DFT results

Within PET-MAD-S 1.6 (machine-learned potential), Ti4W3IrSi8 (titanium tungsten iridium silicide) [Pm, no. 6] (ε_[010] = +1%, uniaxial) (remark: doubtful: it relaxed to a cell whose proportions differ from the given one's by over 8%) is found to have a volume per atom of 14 A^3/atom.
Within GGA-PBEsol, the Ag-Au-Pd compound AgAu4Pd [P-6m2, no. 187] (pressure: 3 GPa) is found to have a volume per atom of 17 A^3/atom.
Ba2NbTiO6 (barium niobium titanium oxide) [P4/mmm, no. 123] ((110) in-plane biaxial strain of +1%) was studied in GGA-PBEsol, where its volume per atom equals 13 A^3/atom.
Within PET-OMat-S (machine-learned potential), the Nb-Co-Cu-Sn compound Nb2CoCuSn2 [P3m1, no. 156] is found to have a volume per atom of 17 A^3/atom.